Computed values

Cs2Co3FeF12 (space group R-3m) by HSE → calculated band-gap energy 0.00 eV
La<sub>3</sub>PtGa<sub>10</sub> (space group Pmmm) by r²SCAN → ħω_p 3.18 eV, rms band velocity at the Fermi level 5.32 ×10⁵ m/s, ρ<sub>0</sub> × λ 27.2 ×10⁻¹⁶ Ω m², ħω_p,min 2.00 eV, ħω_p (max) 3.68 eV, ρλ product along the best axis 20.2 ×10⁻¹⁶ Ω m²
ordered W<sub>0.75</sub>Mo<sub>0.25</sub>Fe<sub>2</sub> (space group P3m1) by r²SCAN → average volume per atom 12.9 Å³/atom
FeSb3(PO4)4 (space group Pm) by r2SCAN+U → magnetic moment per atom 0.00 μB/atom